Calculated properties

| Crystal | Space group | Case | Functional | Remark | Total magnetic moment per atom [μB/atom] |
|---|---|---|---|---|---|
| rhenium rhodium cobalt silicide (ReRhCoSi) | F-43m, cubic | with the lattice vectors of MnRhCoSi | LDA | - | 0.27 |
| α-O | - | at 3 gigapascals | HSE06+D3(BJ) | - | 1.00 |
| La2AlNiO6 | C2/m | - | PBEsol | - | 0.10 |
| intermetallic WCu₅ | R32, rhombohedral | with the lattice vectors of WPt₅ | LDA | - | 0.13 |
| intermetallic Ti₂GaAl | Fm-3m, cubic | with the lattice vectors of Sc₂GaAl | HSE06 | - | 0.48 |
| ScZrNi2 | Fm-3m | on the lattice of ScZrRu2 | LDA | - | 0.00 |
| Co4AlIn2Ge | Pmmm | - | GAM | - | 0.30 |
| intermetallic Ti₃RhMn₂ | P4/mmm, tetragonal | - | PBEsol | - | 0.05 |
| intermetallic Ti₂PdCu | P4/mmm, tetragonal | with the lattice vectors of Sc₂PdCu | PBEsol+SOC | - | 0.33 |
| nickel vanadium oxide (Ni₃V₂O₈) | P-1, triclinic | - | vdW-DF-cx | - | 0.31 |
| magnesium molybdenum selenide (MgMo₂Se₄) | Fd-3m, cubic | - | r²SCAN | not the ground state | 0.86 |
| barium chromium nickel arsenide (BaCrNiAs₂) | I-4m2, tetragonal | at 16 gigapascals | HSE06 | doubtful | 0.40 |